{"compound": "OH-terminated amorphous TiO₂ (4.1 OH nm⁻²)", "system": "reaction C2H3O2* + H2O → AcOH + OH* at a full inhibitor layer of acetic acid (bound by AcOH + OH* → C2H3O2* + H2O; 4.1 per nm²), 1.46 nm² cell", "method": "optB88-vdW//r²SCAN+rVV10", "remark": "r2SCAN+rVV10 missed its lab check on layers' densities and losses; includes a rearrangement of the surface; one patch of a glass that a learned potential made", "activation energy from the adsorbed state [eV]": 0.01}
{"compound": "amorphous In-Ga-Zn oxide (In:Ga:Zn = 1:3:2)", "system": "O atom (bonded to 2 Ga and 1 Zn at 1.84 to 1.91 Å), defect-free, quenched sample 3", "method": "HSE06 on r²SCAN geometries", "remark": "such values missed their lab check; a learned potential made the glass", "C_Q (e²qQ/h) of ¹⁷O [MHz]": 5.89}
{"compound": "InP", "space_group": "F4̄3m, No. 216", "system": "in shear on (001) along [100], other stresses relaxed", "method": "r²SCAN", "E_strain at shear strain γ = 1.4% [meV/atom]": 0.7, "E_strain at shear strain γ = 3.5% [meV/atom]": 4.5, "E_strain at shear strain γ = 7% [meV/atom]": 18.0, "E_strain at shear strain γ = 10.5% [meV/atom]": 40.5, "E_strain at shear strain γ = 14% [meV/atom]": 71.8, "E_strain at shear strain γ = 17.5% [meV/atom]": 111.9}
{"compound": "amorphous multicomponent oxide with In, Ga and Zn cations in a mole ratio of 3:1:1", "system": "O atom (bonded to 3 In; 3.66 Å from the defect) at interstitial H (charge -1; as H on metal; nearest metals In at 1.8 Å, In at 2.2 Å, Ga at 2.6 Å, In at 2.8 Å and In at 3.4 Å)", "method": "LAK on r²SCAN geometries", "remark": "such values missed their lab check; a learned potential made the glass; usually not the lowest form at this charge; includes a lasting rearrangement of the glass", "C_Q (e²qQ/h) of ¹⁷O [MHz]": 4.21}
{"compound": "OH-terminated amorphous SiO₂ (4.1 OH nm⁻²)", "system": "H2O adsorbed on a full inhibitor layer of bis(dimethylamino)dimethylsilane (bound by SiMe2(NMe2)2 + H* → SiC4H12N* + C2H7N; 2.1 per nm²), 1.45 nm² cell, gas at 10 Pa", "method": "transition-state theory on ωB97M-V//r²SCAN+rVV10", "remark": "r2SCAN+rVV10 missed its lab check on layers' densities and losses; one patch of a glass that a learned potential made; the slab has a lower form", "log10(θ) at adsorption-desorption equilibrium for the intact molecule, 250 °C, reactions ignored": -7.5}
{"compound": "N3≡Ga• dangling bond near the Al₂O₃/Al₀.₂₅Ga₀.₇₅N(0001) interface", "system": "0.9 Å into the Al0.25Ga0.75N from interface 1, the Ga face, (0001), of Al0.25Ga0.75N against Al2O3, total charge 0, reaction: Ga• + NH3 → Ga-NH2 + H", "method": "HISS", "remark": "one path at one site in one model; the released atom ends up bonded, not free; not checked against measurements", "barrier height for the reverse reaction [eV]": 0.40}
{"compound": "sinoite (Si₂N₂O)", "system": "Al–vacancy defect pair (Al_Si–v_N), charge -1, spin 1/2, about C1 symmetry, nucleus: Si with 1 O at 1.65 Å and 2 N at 1.74 to 1.76 Å, with the most spin", "method": "r²SCAN on HSE06 geometries", "remark": "the isotropic part lacks core polarization", "isotropic part of the ²⁹Si hyperfine tensor [MHz]": -722, "anisotropic part b of the silicon-29 hyperfine interaction (where A∥ = a + 2b) [MHz]": -37.0}
{"compound": "low-density amorphous InGaZnO₄ (4.75 g/cm³)", "system": "O atom (neighbours Ga at 1.82 Å (which has 4 O), Zn at 1.95 Å (4 O), In at 2.08 Å (5 O)), defect-free, quenched sample 4", "method": "LAK ΔSCF on r²SCAN geometries", "remark": "not checked against measurements; a learned potential made the glass", "XPS chemical shift ΔE_b of the O 1s level relative to its mean in the defect-free film [eV]": 0.15}